rev-vdW-DF2//r2SCAN+rVV10 gives the reaction AlCH3(g) + H* → AlH(CH3)* (insertion in a surface bond) at a surface In atom on H-covered InN(0001) surface (θ(H) = 3/4, in-plane cell area 1.30 nm²) (remark: not checked against measurements; a carrier lies partly on the slab's underside) an E_ads of the unreacted molecule (negative = bound) of -2.35 eV and a reaction energy from separated reactants to product of -2.30 eV.

r2SCAN+rVV10//rev-vdW-DF2 gives the reaction Ru(PhEt)(chd)* → Ru(cyclo[C(CH2CH2)CHCHCHCHCH])(chd)* + H* on Ru(10-15) precovered with 1.2 PhEt per nm² (1.69 nm² cell, PhEt: ethylbenzene, chd: 1,3-cyclohexadiene) (remark: the same calculation in rev-vdW-DF2 missed its lab check on clean surfaces' barriers) a transition-state energy relative to the gas-phase reactant of -4.89 eV and a change in transition-state energy from the clean surface, with both energies relative to the gas of 0.83 eV.